Simulation summary

With r2SCANh, we obtain for cubic perovskite lead titanate a calculated minimum direct band gap of 2.60 eV, a density of 8.33 g/cm³ and an energy relative to competing phases of 32 meV per atom. In the lab, PbTiO3 (P4mm) shows a density of 7.9 g/cm³ (single crystal).
With r2SCAN+rVV10, we obtain for BiCuS (space group Pnma) an equilibrium crystal shape (ECS) elongation of 1, a particle flatness (Wulff model) of 1.049, a largest {hkl} Wulff area fraction of 31 %, a weighted surface energy γ̄ (Wulff shape) of 0.45 J/m², a formation energy at a particle size of 5 nm of -0.075 eV atom⁻¹ and a sphericity of the equilibrium crystal shape of 0.96.